DFT results

formula  case  theory  remark  result
near-interface Ga dangling bond backed by three N, SiO2 on the polar faces of Al0.25Ga0.75N  0.6 Å into the Al0.25Ga0.75N from interface 1, the metal face, (0001), of Al0.25Ga0.75N against SiO2, total charge 0, reaction: among the atoms of Ga• + H2O, a step that breaks Ga-O and O-H and forms Al-O, Ga-H, Ga-O and Ga-O  HISS + transition-state theory with a kT/h prefactor  one path at one site in one model; a more direct path may be much lower; an end point may not be fully relaxed; may include a change elsewhere in the stack; more than one step, with one saddle converged; the reactants have a lower arrangement; no saddle lies above both ends; not checked against measurements  log₁₀ of the forward reaction rate (s⁻¹) including zero-point energy at 125 °C -9.3; log₁₀ of the forward reaction rate (s⁻¹) including zero-point energy at 400 °C 0.0
Si_2O≡Si dangling bond near the Si(001)/HfSiO4 interface  0.7 Å into the Si from interface 1, the upper (001) face of Si against HfSiO4, total charge 0, reaction: Si-H + H′2 → Si-H′ + HH′  HISS + transition-state theory with a kT/h prefactor  one path at one site in one model; the same calculation in HSE06 missed its lab check  log₁₀ of the forward reaction rate (s⁻¹) including zero-point energy at 125 °C -15.2; log₁₀ of the forward reaction rate (s⁻¹) including zero-point energy at 400 °C -3.5
germanium dangling bond with two O back-bonds and one Ge back-bond near the GeO2/Ge(001) interface (model no. 2)  1.1 Å into the amorphous GeO2 from interface 1, total charge 0, reaction: Ge• + NH3 → Ge-NH2 + H  RPBE + transition-state theory with a kT/h prefactor  one path at one site in one model; the bonds that change differ from those named; the released atom ends up bonded, not free; a carrier stays in the bands, so the reacting atoms have another charge; not checked against measurements  log₁₀ of the forward reaction rate (s⁻¹) including zero-point energy at 125 °C -3.9; log₁₀ of the forward reaction rate (s⁻¹) including zero-point energy at 400 °C 3.2; zero-point-corrected log10 of the reverse reaction rate in s⁻¹ at 125 °C 1.8; zero-point-corrected log10 of the reverse reaction rate in s⁻¹ at 400 °C 6.6
near-interface Si dangling bond with three C back-bonds at SiO2/4H-SiC(1-100)  0.2 Å into the 4H-SiC from interface 1, total charge 0, reaction: Si• + H2O → Si-OH + H  RPBE + transition-state theory with a kT/h prefactor  one path at one site in one model; not checked against measurements  log₁₀ of the forward reaction rate (s⁻¹) including zero-point energy at 125 °C 0.0; log₁₀ of the forward reaction rate (s⁻¹) including zero-point energy at 400 °C 5.5
O vacancy close to the o-Hf0.5Zr0.5O2(100)/a-Al2O3 heterointerface  2.3 Å into the amorphous Al2O3 from interface 1, total charge 0, reaction: the O vacancy + H2 → 2 H on its cations  RPBE + transition-state theory with a kT/h prefactor  one path at one site in one model; not checked against measurements  log₁₀ of the forward reaction rate (s⁻¹) including zero-point energy at 125 °C 2.9; log₁₀ of the forward reaction rate (s⁻¹) including zero-point energy at 400 °C 7.2; zero-point-corrected log10 of the reverse reaction rate in s⁻¹ at 125 °C -11.1; zero-point-corrected log10 of the reverse reaction rate in s⁻¹ at 400 °C -1.0
a Si dangling bond (backed by three Si) near the interface of Al2O3 on Si(001)  0.5 Å into the Si from interface 2, the lower (001) face of Si against Al2O3, total charge 0, reaction: Si-H + H2O → Si-OH + H2  RPBE + transition-state theory with a kT/h prefactor  one path at one site in one model; the reactants have a lower arrangement; not checked against measurements  log₁₀ of the forward reaction rate (s⁻¹) including zero-point energy at 125 °C -4.0; log₁₀ of the forward reaction rate (s⁻¹) including zero-point energy at 400 °C 3.2
dangling bond of Si3≡Si• type near the Si(001)/HfO2 interface  0.7 Å into the Si from interface 2, the lower (001) face of Si against HfO2, total charge -1, reaction: Si-H + H in a bond of the channel → bare Si + H2  HISS + transition-state theory with a kT/h prefactor  one path at one site in one model; only one step of a longer route, starting from an intermediate; the same calculation in HSE06 missed its lab check  log₁₀ of the forward reaction rate (s⁻¹) including zero-point energy at 125 °C -0.3; log₁₀ of the forward reaction rate (s⁻¹) including zero-point energy at 400 °C 5.3
near-interface Si dangling bond with three Si back-bonds at SiO2/Si(001) in model 3  0.8 Å into the Si from interface 2, total charge 0, reaction: Si• + H2O → Si-OH + H  HISS + transition-state theory with a kT/h prefactor  one path at one site in one model; the bonds that change differ from those named; the released atom ends up bonded, not free; the reactants have a lower arrangement; not checked against measurements  log₁₀ of the forward reaction rate (s⁻¹) including zero-point energy at 125 °C 2.4; log₁₀ of the forward reaction rate (s⁻¹) including zero-point energy at 400 °C 6.9
an O vacancy near the interface of SiO2 on Si0.75Ge0.25(001) strained to Si  2.0 Å into the amorphous SiO2 from interface 1, total charge 0, reaction: Si-Si + NH3 → Si-NH2 + H-Si  HSE06 + transition-state theory with a kT/h prefactor  one path at one site in one model; an end point may not be fully relaxed; more than one step, with one saddle converged; not checked against measurements  log₁₀ of the forward reaction rate (s⁻¹) including zero-point energy at 125 °C 2.6; log₁₀ of the forward reaction rate (s⁻¹) including zero-point energy at 400 °C 7.1
O-vacancy defect near the interface of an amorphous HfO2 film on amorphous SiO2 (model #2)  5.3 Å into the amorphous SiO2 from interface 1, total charge 0, reaction: Si-Si + H2O → Si-OH + H-Si  r2SCAN + transition-state theory with a kT/h prefactor  one path at one site in one model; not checked against measurements  log₁₀ of the forward reaction rate (s⁻¹) including zero-point energy at 125 °C 2.0; log₁₀ of the forward reaction rate (s⁻¹) including zero-point energy at 400 °C 6.7; zero-point-corrected log10 of the reverse reaction rate in s⁻¹ at 125 °C -22.1; zero-point-corrected log10 of the reverse reaction rate in s⁻¹ at 400 °C -7.5
a Si dangling bond (backed by one Ge, one O and one Si) near the interface of SiO2 on Si0.5Ge0.5(001) strained to Si  0.7 Å into the Si0.5Ge0.5 from interface 2, total charge -1, reaction: Si-H → H in one of that atom's back bonds  HISS + transition-state theory with a kT/h prefactor  one path at one site in one model; a carrier stays in the bands, so the reacting atoms have another charge; the same calculation in HSE06 missed its lab check  log₁₀ of the forward reaction rate (s⁻¹) including zero-point energy at 125 °C -13.8; log₁₀ of the forward reaction rate (s⁻¹) including zero-point energy at 400 °C -2.6
regular Al–O bond, near-interface, Al2O3 on In0.5Ga0.5As(110)  1.8 Å into the amorphous Al2O3 from interface 1, the upper (110) face of In0.5Ga0.5As against Al2O3, total charge 0, reaction: Al-O + H2 → Al-H + H-O  r2SCAN+rVV10 + transition-state theory with a kT/h prefactor  one path at one site in one model; may include a change elsewhere in the stack; not checked against measurements  log₁₀ of the forward reaction rate (s⁻¹) including zero-point energy at 125 °C 1.8; log₁₀ of the forward reaction rate (s⁻¹) including zero-point energy at 400 °C 6.6
a Si dangling bond (backed by three N) near the interface of Si3N4 on the polar faces of Al0.25Ga0.75N  1.0 Å into the amorphous Si3N4 from interface 2, the N face, (000-1), of Al0.25Ga0.75N against Si3N4, total charge 0, reaction: Si-H + HF → Si-F + H2  r2SCAN + transition-state theory with a kT/h prefactor  one path at one site in one model; not checked against measurements  log₁₀ of the forward reaction rate (s⁻¹) including zero-point energy at 125 °C -9.7; log₁₀ of the forward reaction rate (s⁻¹) including zero-point energy at 400 °C -0.2; zero-point-corrected log10 of the reverse reaction rate in s⁻¹ at 125 °C -8.9; zero-point-corrected log10 of the reverse reaction rate in s⁻¹ at 400 °C 0.3
Ge_2Si≡Ge• centre near the interface of SiO2 on relaxed Si0.25Ge0.75(001)  0.5 Å into the Si0.25Ge0.75 from interface 2, total charge 0, reaction: Ge-H + H′2 → Ge-H′ + HH′  r2SCAN + transition-state theory with a kT/h prefactor  one path at one site in one model; the same calculation in HSE06 missed its lab check  log₁₀ of the forward reaction rate (s⁻¹) including zero-point energy at 125 °C -23.6; log₁₀ of the forward reaction rate (s⁻¹) including zero-point energy at 400 °C -8.4; zero-point-corrected log10 of the reverse reaction rate in s⁻¹ at 125 °C -14.2; zero-point-corrected log10 of the reverse reaction rate in s⁻¹ at 400 °C -2.9
dangling bond of Ge3≡Ge• type near the Ge(001)/Al2O3 interface  0.7 Å into the Ge from interface 1, the upper (001) face of Ge against Al2O3, total charge 0, reaction: Ge-H → H in one of that atom's back bonds  HISS + transition-state theory with a kT/h prefactor  one path at one site in one model; a route with other bond changes is lower; not checked against measurements  log₁₀ of the forward reaction rate (s⁻¹) including zero-point energy at 125 °C -2.9; log₁₀ of the forward reaction rate (s⁻¹) including zero-point energy at 400 °C 3.8; zero-point-corrected log10 of the reverse reaction rate in s⁻¹ at 125 °C 6.1; zero-point-corrected log10 of the reverse reaction rate in s⁻¹ at 400 °C 9.1